Calculated properties

One impact of a neutral 25 eV Br atom on F- and NH-containing amorphous Si3N4 after atomic rearrangement (perpendicular incidence, path 1.77 Å from H lying 0.7 Å above the top and 1.30 Å from N lying at the top itself, slab temperature 0 K) was studied in r²SCAN molecular dynamics (remark: not checked against measurements; a longer run might end differently; one trajectory, not a mean; a learned potential made the glass), where its z_top − z_Br for the Br that stays, relaxed, with z_top the host's highest atom equals -1.6 Å, its distance from the Br that stays to the nearest H atom (after relaxing) equals 2.56 Å and its post-relaxation number of broken bonds between the remaining slab atoms equals 0.00.